DFT results

- C (space group Fd-3m), W on C's site, charge -1, spin 1/2, about D2d symmetry, nucleus: C with 4 C at 1.50 to 1.56 Å, 2.6 Å from the atom with the most spin, mean of 8 alike: PBEsol on HSE06 geometries A_iso(¹³C) 12.9 MHz, b(¹³C) (where A∥ = a + 2b) 1.23 MHz, net spin within the atom's Voronoi cell 0.010 electrons